Pu2C3-type Gd2C3 | r²SCAN | net magnetization: 0.00 Bohr magnetons per atom
tetragonal Gd2 In1 Pd2 (space group P4/mbm, #127) | r²SCAN | net magnetization: 0.00 Bohr magnetons per atom